Calculated properties

Within LAK on r2SCAN geometries, CdTe (F-43m) with Na on 6.25% of the Cd sites (9.0×10²⁰ cm⁻³) (periodic array of neutral dopants, at the undoped r2SCAN+rVV10 lattice, no spin-orbit coupling) (remark: not checked against measurements) is found to have a Fermi level position below the valence band maximum of 0.175 eV and a height of the conduction-band minimum (CBM) above the Fermi energy of 1.703 eV.

the F-43m CdTe host with nitrogen incorporated at 6.25% of the tellurium lattice positions (9.0×10²⁰ cm⁻³) (neutral dopant repeated periodically, cell clamped at the dopant-free r2SCAN+rVV10 lattice, SO coupling ignored) was studied in LAK on r2SCAN geometries (remark: not checked against measurements), where its EF depth below EV (undoped host in the RBA, same hole density p) equals 0.197 eV and its rigid-band density of states at the Fermi level of the undoped host at the same hole concentration equals 7.2e+21 per eV per cm³.

Within r²SCAN, AlSb (F-43m) with Ge on 3.12% of the Sb sites (5.4×10²⁰ cm⁻³) (periodic array of neutral dopants, at the undoped r2SCAN+rVV10 lattice, no spin-orbit coupling) (remark: not checked against measurements) is found to have an EV − EF (undoped host with the same number of holes in jellium) of 0.174 eV.

Within r²SCAN, the F-43m ZnSe host with phosphorus incorporated at 1.56% of the selenium lattice positions (3.4×10²⁰ cm⁻³) (neutral dopants in a periodic supercell, undoped r2SCAN lattice parameters, without SOC) (remark: not checked against measurements) is found to have an EV − EF (undoped host with the same number of holes in jellium) of 0.091 eV.

Within r²SCAN, the F-43m GaSb host with silicon incorporated at 1.56% of the antimony lattice positions (2.7×10²⁰ cm⁻³) (neutral dopant repeated periodically, cell clamped at the dopant-free r2SCAN+rVV10 lattice, SO coupling ignored) (remark: not checked against measurements) is found to have an EV − EF (undoped host with the same number of holes in jellium) of 0.163 eV.

Within LAK on r2SCAN+rVV10 geometries, HfS2, P-3m1 phase, with 1.04% of S replaced by N (3.1 × 10^20 cm^-3) (layered crystal in bulk form, neutral dopant superlattice, r2SCAN+rVV10 cell parameters of the undoped host, SOC excluded) (remark: not checked against measurements) is found to have a Fermi level position below the valence band maximum of 0.062 eV and a height of the conduction-band minimum (CBM) above the Fermi energy of 1.699 eV.

InAlP2 (P-4m2) with Zn on 6.25% of the In sites (6.8×10²⁰ cm⁻³) (ordered alloy, periodic array of neutral dopants, at the undoped r2SCAN lattice, no spin-orbit coupling) was studied in r²SCAN (remark: not checked against measurements), where its EF depth below EV (undoped host in the RBA, same hole density p) equals 0.213 eV and its rigid-band density of states at the Fermi level of the undoped host at the same hole concentration equals 6.8e+21 per eV per cm³.

Within r²SCAN, the F-43m GaP host with zinc incorporated at 1.56% of the gallium lattice positions (3.9×10²⁰ cm⁻³) (neutral dopants in a periodic supercell, undoped r2SCAN lattice parameters, without SOC) (remark: not checked against measurements) is found to have an EF depth below EV (undoped host in the RBA, same hole density p) of 0.137 eV and a rigid-band density of states at the Fermi level of the undoped host at the same hole concentration of 4.3e+21 per eV per cm³.